{"compound": "GaAlO3", "space_group": "Pmn21, orthorhombic", "system": "(100)-oriented surface, 7.7 Å thin film", "method": "HSEsol", "remark": "doubtful: the cells may differ in a second way, such as a distortion that only some of them made, so their differences needn't come from the stated change", "VBM depth below vacuum [eV]": 8.0}
{"compound": "Sc2GeHfO7", "space_group": "Cm, monoclinic", "system": "(010)-oriented surface, 4.4 Å thin film", "method": "r2SCAN+rVV10", "remark": "doubtful: it includes the strain energy of another functional's geometry", "surface energy [J m⁻²]": 1.5}